compound, symmetry, system, theory, remark, maximum power factor per unit relaxation time (PF/τ) at 300 K [×10¹⁰ W/(m K² s)], maximum power factor per unit relaxation time (PF/τ) at 600 K [×10¹⁰ W/(m K² s)], maximum power factor per unit relaxation time (PF/τ) at 900 K [×10¹⁰ W/(m K² s)]
monoclinic BiS2, C2/m, holes, r2SCAN with spin–orbit coupling, "The undoped crystal's own electrons and holes change the coefficient by 10 μV/K or more up to 10¹⁸ per cm³ at 900 K, and the second set's often at heavier doping and lower temperature too. Those values hang on the gap, and on giving electrons and holes the same relaxation time. r2SCAN usually makes a gap too narrow. HSE06 gives these bands a gap of 1.23 eV", 22, 46, 62